Crystal	Space group	Case	Method	Remark	ω<sub>max</sub>(Γ) [cm⁻¹]
tetragonal AgScYZn	P4mm	-	PET-MAD-S 1.6 (machine-learned potential)	without LO-TO splitting	195
monoclinic Ba<sub>2</sub>Mg<sub>2</sub>Sb<sub>4</sub>Sr	C2/m	-	r²SCAN	without LO-TO splitting	241
orthorhombic lanthanum gallate	Pnma	+4.5% shear strain between [001] and [010]	PBEsol	without LO-TO splitting	682
monoclinic Pb<sub>5</sub>SrTe<sub>6</sub>	C2/m	at 3 GPa	r²SCAN	without LO-TO splitting	140